CH<sub>3</sub>CH<sub>2</sub>I(ads) → C<sub>2</sub>H<sub>5</sub>(ads) + I(ads) on Me-amd-precovered (3.1 nm⁻²) Ru(0001), 1.59 nm² cell, Me-amd: N,N'-dimethylacetamidinate by RPBE//rev-vdW-DF2 (remark: the reactant is unbound in this method, so this means little) → activation energy (E<sub>a</sub>) relative to the adsorbed reactant state 0.41 eV
cyclo[C(CH<sub>2</sub>CH<sub>3</sub>)CH<sub>2</sub>CH<sub>2</sub>CHCH]* splitting into EtCpH* and H* on (100)-oriented Rh, EtCpH: 1-ethylcyclopentadiene by rev-vdW-DF2 (remark: this method missed its lab check) → activation energy (E<sub>a</sub>) relative to the adsorbed reactant state 0.14 eV
N<sub>2</sub>H<sub>4</sub>(ad) → 2 NH<sub>2</sub>(ad) on Ir(211) (CH<sub>2</sub>CHCH<sub>2</sub> precoverage: 1.8 nm⁻²), cell cross-section 1.09 nm^2 by optB88-vdW//rev-vdW-DF2 (remark: the same calculation in rev-vdW-DF2 missed its lab check on clean surfaces' barriers) → activation energy (E<sub>a</sub>) relative to the adsorbed reactant state 0.19 eV, reverse activation energy relative to the separately adsorbed products 2.74 eV, transition-state destabilization relative to the clean surface, both energies referenced to the gas (positive = less stable) 0.52 eV
the reaction Mo(C6H6)2* → Mo(C6H6)* + C6H6* on Mo/N-terminated β-Mo2N(001) by RPBE//rev-vdW-DF2 (remark: an adsorbed state has a lower form, perhaps behind a barrier; the path may rise further; a lower path, on which other bonds change too, may exist; only an estimate, as no saddle converged; the reactant is unbound in this method, so this means little) → activation energy (E<sub>a</sub>) relative to the adsorbed reactant state 1.26 eV
the reaction CH3NCH2* → CH3N* + CH2* on Al/Cu-terminated θ-CuAl2(101) by optB88-vdW//rev-vdW-DF2 (remark: the same calculation in rev-vdW-DF2 missed its lab check) → activation energy (E<sub>a</sub>) relative to the adsorbed reactant state 1.50 eV, TS energy vs. gas-phase reactant -0.15 eV
reaction Ru(chd)(CO)3* → Ru(CO)3* + chd* on Al-terminated RuAl(100) precovered with 16.1 H per nm², 1.61 nm² cell, chd: 1,3-cyclohexadiene by RPBE//rev-vdW-DF2 (remark: a lower path may have been missed; only an estimate, as no saddle converged) → activation energy (E<sub>a</sub>) relative to the adsorbed reactant state 0.68 eV, TS energy vs. gas-phase reactant 0.69 eV
reaction MoCp2Cl2* → MoCpCl2* + (Cp)* on Mo(110) precovered with 14.3 Zn per nm², cell cross-section 1.75 nm^2 by r2SCAN+rVV10//rev-vdW-DF2 (remark: the same calculation in rev-vdW-DF2 missed its lab check on clean surfaces' barriers; the path may rise further; only an estimate, as no saddle converged) → activation energy (E<sub>a</sub>) relative to the adsorbed reactant state 1.50 eV, TS energy vs. gas-phase reactant -0.01 eV
reaction Sc(MeCp)3* → Sc(cyclo[C(CH2)CHCHCHCH])(MeCp)2* + H* on Al/Sc-terminated Al3Sc(111) precovered with 15.3 Al per nm², cell cross-section 2.03 nm^2 by rev-vdW-DF2 (remark: this method missed its lab check on clean surfaces' barriers; the surface itself rearranges) → activation energy (E<sub>a</sub>) relative to the adsorbed reactant state 1.07 eV, TS energy vs. gas-phase reactant -0.37 eV
SiCl<sub>4</sub>(a) → SiCl<sub>3</sub>(a) + Cl(a) on Si-terminated Mo<sub>3</sub>Si(110) predosed to a coverage of 8.9 O atoms/nm², cell cross-section 1.35 nm^2 by r2SCAN+rVV10//rev-vdW-DF2 (remark: the same calculation in rev-vdW-DF2 missed its lab check on clean surfaces' barriers; the layer has a lower arrangement that the search missed; the layer rearranges into a higher form than its reference, and a lower one may exist) → activation energy (E<sub>a</sub>) relative to the adsorbed reactant state 1.31 eV, TS energy vs. gas-phase reactant 0.80 eV
reaction HfCp2NCl* → HfCp2Cl* + N* on Hf/N-terminated HfN(100) by RPBE//rev-vdW-DF2 (remark: only an estimate, as no saddle converged) → activation energy (E<sub>a</sub>) relative to the adsorbed reactant state 3.50 eV
the reaction SiH4* → SiH3* + H* on Si-terminated tetragonal MoSi2(112) precovered with 9.7 CO per nm², 1.24 nm² cell by optB88-vdW//rev-vdW-DF2 (remark: the same calculation in rev-vdW-DF2 missed its lab check on clean surfaces' barriers; the surface itself rearranges; an adsorbed state may be short-lived; the layer has a lower arrangement that the search missed; may include a further rebuilding of the surface; the top lies below the separated reactants or products) → activation energy (E<sub>a</sub>) relative to the adsorbed reactant state 1.08 eV
Al–EtCp bond-breaking step Al(N(CH<sub>3</sub>)<sub>2</sub>)2(EtCp)* → Al(N(CH<sub>3</sub>)<sub>2</sub>)2* + EtCp* on Al/Ir-terminated IrAl(110) by RPBE//rev-vdW-DF2 (remark: an adsorbate's ring lies on the surface, and has nearly left its metal) → activation energy (E<sub>a</sub>) relative to the adsorbed reactant state 0.60 eV
Al–Br bond cleavage in surface-bound Al(N(CH<sub>3</sub>)<sub>2</sub>)2Br, giving adsorbed Al(N(CH<sub>3</sub>)<sub>2</sub>)2 and adsorbed Br, on Al-terminated D023 ZrAl<sub>3</sub>(110) by optB88-vdW//rev-vdW-DF2 (remark: the same calculation in rev-vdW-DF2 missed its lab check) → activation energy (E<sub>a</sub>) relative to the adsorbed reactant state 0.22 eV, TS energy vs. gas-phase reactant -2.83 eV
Si<sub>2</sub>Cl<sub>6</sub>* → 2 SiCl<sub>3</sub>* step on the Ni/Si-terminated NiSi(111) surface at a precoverage of 6.9 CO per nm², cell cross-section 1.16 nm^2 by r2SCAN+rVV10//rev-vdW-DF2 (remark: the same calculation in rev-vdW-DF2 missed its lab check on clean surfaces' barriers; the surface itself rearranges; only an estimate, as no saddle converged) → activation energy (E<sub>a</sub>) relative to the adsorbed reactant state 2.55 eV, TS energy vs. gas-phase reactant 1.91 eV
the reaction CH2C(O)CHC(O)O* → CH2C(O)CHCO* + O* on Pt(111) by optB88-vdW//rev-vdW-DF2 (remark: the same calculation in rev-vdW-DF2 missed its lab check) → activation energy (E<sub>a</sub>) relative to the adsorbed reactant state 1.28 eV
adsorbed AlH(CH<sub>3</sub>)<sub>2</sub>Cl → adsorbed AlH(CH<sub>3</sub>)<sub>2</sub> + adsorbed Cl on η2-CuAl(001) with Al/Cu termination, lattice axes labelled so that b < c < a by r2SCAN+rVV10//rev-vdW-DF2 (remark: the same calculation in rev-vdW-DF2 missed its lab check) → activation energy (E<sub>a</sub>) relative to the adsorbed reactant state 0.16 eV
step RuCl₄* → RuCl₃* + Cl* on I-precovered CsCl-type RuSi(110) (Ru/Si termination, 4.1 I nm⁻²), simulation cell of 0.97 nm² in the surface plane by r2SCAN+rVV10//rev-vdW-DF2 (remark: the same calculation in rev-vdW-DF2 missed its lab check on clean surfaces' barriers; the layer rearranges into a higher form than its reference, and a lower one may exist; an adsorbed state may be short-lived; the saddle has no imaginary mode on a rigid slab; may be bound too weakly, as this method favours another spin) → activation energy (E<sub>a</sub>) relative to the adsorbed reactant state 0.60 eV
CH<sub>3</sub>NHCH<sub>2</sub>* dissociation to CH<sub>3</sub>NHCH* + H* on the CoSi<sub>2</sub>(110) surface exposing both Co and Si by RPBE//rev-vdW-DF2 (remark: the barrier may be too low, as DFT didn't follow the whole path) → activation energy (E<sub>a</sub>) relative to the adsorbed reactant state 1.23 eV
reaction SiH3CH3* → CH3* + SiH3* on Ni-terminated δ-Ni2Si(100) (axes b < a < c) precovered with 5.7 CO per nm², cell cross-section 1.05 nm^2 by optB88-vdW//rev-vdW-DF2 (remark: the same calculation in rev-vdW-DF2 missed its lab check on clean surfaces' barriers; the layer rearranges into a higher form than its reference, and a lower one may exist; only an estimate, as no saddle converged) → activation energy (E<sub>a</sub>) relative to the adsorbed reactant state 1.91 eV, reverse activation energy relative to the separately adsorbed products 1.51 eV, TS energy vs. gas-phase reactant 0.57 eV
reaction Ti(CH3CH(CH3)O)4* → Ti(CH3CH(CH3)O)3(CH3C(CH3)O)* + H* on Si-terminated C54-TiSi2(111) precovered with 7.7 CH3 per nm², cell cross-section 1.82 nm^2 by rev-vdW-DF2 (remark: this method missed its lab check on clean surfaces' barriers; the surface itself rearranges; an adsorbed state may be short-lived; a lower path may have been missed) → activation energy (E<sub>a</sub>) relative to the adsorbed reactant state 2.13 eV
fragmentation of surface-bound SiH<sub>3</sub>N(CH<sub>3</sub>)<sub>2</sub> into N(CH<sub>3</sub>)<sub>2</sub> and SiH<sub>3</sub> adsorbates on Si-terminated NbSi<sub>2</sub>(10-12) after preadsorption of 6.5 × 10¹⁴ Br atoms/cm², cell cross-section 1.53 nm^2 by r2SCAN+rVV10//rev-vdW-DF2 (remark: the same calculation in rev-vdW-DF2 missed its lab check on clean surfaces' barriers; the surface itself rearranges) → activation energy (E<sub>a</sub>) relative to the adsorbed reactant state 2.02 eV, TS energy vs. gas-phase reactant 1.61 eV
IrCl(CO)<sub>3</sub>* → Ir(CO)<sub>3</sub>* + Cl* on Si-terminated IrSi(011) (b < a < c) with 19.1 Ir nm⁻² preadsorbed, cell cross-section 1.57 nm^2 by rev-vdW-DF2 (remark: this method missed its lab check on clean surfaces' barriers; an adsorbed state may be short-lived; it may split as it lands) → activation energy (E<sub>a</sub>) relative to the adsorbed reactant state 0.12 eV
Si<sub>2</sub>H<sub>6</sub>* → 2 SiH<sub>3</sub>* step on the Co/Si-terminated CoSi(100) surface at a precoverage of 4.3 PF<sub>3</sub> per nm², cell cross-section 1.17 nm^2 by rev-vdW-DF2 (remark: this method missed its lab check on clean surfaces' barriers; the barrier may be too high, as the path starts above the reactants' lowest state; a lower path, on which other bonds change too, may exist) → activation energy (E<sub>a</sub>) relative to the adsorbed reactant state 1.75 eV, reverse activation energy relative to the separately adsorbed products 2.58 eV, TS energy vs. gas-phase reactant 0.63 eV, transition-state destabilization relative to the clean surface, both energies referenced to the gas (positive = less stable) 2.38 eV
reaction Al(EtCp)(CH3)2* → Al(EtCp)(CH3)* + CH3* on Al-terminated Ni2Al3(10-11) by r2SCAN+rVV10//rev-vdW-DF2 (remark: the same calculation in rev-vdW-DF2 missed its lab check; an adsorbate's ring lies on the surface, and has nearly left its metal; the saddle has no imaginary mode on a rigid slab; the saddle is mainly another motion than the bond's breaking; further bonds break past the saddle) → activation energy (E<sub>a</sub>) relative to the adsorbed reactant state 0.23 eV